Calculated properties

With LAK on r2SCAN geometries, we obtain for an O atom (bonded to 3 Ga; 2.91 Å from the defect) at an O vacancy holding one H (charge +1; as H on metal; the missing O was bonded to 1 In, 2 Ga and 1 Zn; nearest metals Ga at 1.8 Å, Zn at 2.1 Å, Ga at 2.3 Å, In at 2.4 Å and Ga at 3.5 Å) in amorphous mixed oxide of indium, gallium and zinc in the atomic proportions 1:4:1 (remark: such values missed their lab check; a learned potential made the glass) a nuclear quadrupole coupling constant C_Q of ¹⁷O of 6.10 MHz.
Calculations on the reaction O-H* + Ta(NtBu)(NEt2)3 → O-Ta(NtBu)(NEt2)2* + HNEt2 (first ligand exchange) on amorphous HfO2 with 6.7 OH per nm² (1.19 nm² cell) with r2SCAN+rVV10 (remark: not checked against measurements; one patch of a glass that a learned potential made; other bonds change too) yield a reaction energy from separated reactants to separated products of -1.77 eV, a reaction energy ΔE, separated reactants → adsorbed products (before desorption) of -2.50 eV and an energy of desorption of the gaseous product of 0.73 eV.
Calculations on the recoil ejection of GaCl3 from the surface of Cl-modified GaAs(110) (8.9 Cl nm⁻² added to the bare surface) (whole GaCl3 group kicked along the outward surface normal, 1 Ga–Cl bond to the surface, group's Ga atom 1.78 Å below the topmost atom, 1.35 nm² cell, 0 K) with r2SCAN (remark: not checked against measurements) yield a neutral GaCl3 removal energy at frozen geometry of 0.92 eV.
Calculations on a C atom (bonded to 3 H and N; one of 2 alike) of intact adsorbed SiMe3(NMe2) on hydroxylated wurtzite ZnO(0001) (5.6 bridging OH/nm²) (surface coverage 0.92 nm⁻²) with PBEsol ΔSCF on r2SCAN+rVV10 geometries (remark: not checked against measurements; the slab has an unscreened polarization field; a bond of the surface opens) yield a C 1s core-level shift (CLS) from the C site with 3 H and one N as nearest neighbors in an isolated DMATMS molecule of -1.92 eV.
Calculations on H substituting for one Si atom at a depth of 1.6 Å in Ni/Si-terminated NiSi(010) (b < a < c, H sits off-centre in its vacancy, formation of the vacancy included) with rev-vdW-DF2 (remark: metastable, as a structure with a displaced host atom lies lower) yield a height of the hydrogen atom over the uppermost atoms of the pristine surface of 0.54 Å, a H displacement from the ideal lattice site of 2.20 Å, a shortest d(H–Ni) of 1.60 Å, a H Bader charge of -0.23 e and a largest atomic displacement in the host lattice of 0.75 Å.
With PBEsol on r2SCAN geometries, we obtain for Y diffusion via vacancies in tantalum disilicide [No. 180] (substitutional on the Ta site, paired with V_Ta) (remark: the same calculation in r2SCAN missed its lab check; an upper bound) a Q at fixed vacancy concentration of 5.56 eV.
With G0W0@ωB97X-D3(BJ)//ωB97X-D3(BJ), we obtain for gaseous BBr3(thf) (name: tribromo(tetrahydrofuran)boron) (remark: not checked against measurements) an ionization energy of occupied level 18, counted from the highest, degenerate levels grouped of 21.1 eV, an ionization energy of occupied level 19, counted from the highest, degenerate levels grouped of 21.5 eV, an ionization energy of occupied level 20, counted from the highest, degenerate levels grouped of 23.1 eV, an ionization energy of occupied level 21, counted from the highest, degenerate levels grouped of 23.2 eV, an ionization energy of occupied level 22, counted from the highest, degenerate levels grouped of 24.3 eV and an ionization energy of occupied level 23, counted from the highest, degenerate levels grouped of 25.2 eV.
Calculations on Cl trapped at a vacancy of Ir in IrO2 [P42/mnm] (Cl next to 4 O) with r2SCAN (remark: rough, from a coarse k-mesh) yield a relaxation volume ΔV_rel of 5.5 Å^3.